Simulation summary

r2SCAN+rVV10 gives the reaction O-H* + hexyne → O-(hexyne·H)* (hexyne = 3-hexyne) on methyl-terminated amorphous SiO<sub>2</sub> with residual OH (2.8 Si-CH<sub>3</sub> and 1.4 OH per nm²), a model of SiOCH (1.45 nm² cell) (remark: one patch of a glass that a learned potential made; the slab may have a lower form) a d<sub>TS</sub>(H–C) of the bond formed in the reaction of 1.19 Å, a d<sub>TS</sub>(C–O) of the bond formed in the reaction of 2.29 Å, an O–H separation at the saddle point for the bond that breaks of 1.59 Å, a lower bound on the imaginary frequency of the transition state of 930 cm-1 and a zero-point correction to the TS energy referenced to the separated reactants of -0.08 eV.